{"formula": "a-SiO2 surface at a coverage of 4.1 OH/nm²", "case": "band of the N-C stretch of CH3 bonded to N (mixed with the skeletal bend at Hf bonded to three N and O; N-C stretch of CH2 bonded to C and N; the higher in wavenumber of 2 such; 2 modes per cell) at the reacting site before the step O-H* + O-Hf(NEtMe)3* → (O)2Hf(NEtMe)2* + HNEtMe (earlier: Hf(NEtMe)4 binds at O-H and loses NEtMe as HNEtMe), 1.5 nm² per periodic cell", "xc": "rev-vdW-DF2", "remark": "one small patch, and a learned potential made the glass", "average interatomic distance in the bonds that stretch [Å]": 1.468}